Simulation summary

| Formula | Space group | Theory | Unscreened plasma energy of free electrons [eV] | Least unscreened plasma energy over polarisations [eV] | Lowest plasmon [eV] | Sunlight absorbed by an opaque piece [%] | Daylight through a 10 nm film [%] | Width of hyperbolic range [eV] |
|---|---|---|---|---|---|---|---|---|
| SnPdLaGe | Cmcm | r2SCAN | 4.18 | 2.58 | 12.48 | 46 | 27 | 0.00 |